First-principles data

Formula	Space group	Functional	Mean distance d_avg of the 10 nearest atoms from the Ir site [angstrom]
Y2IrGa3	Cm, monoclinic	PBEsol	2.879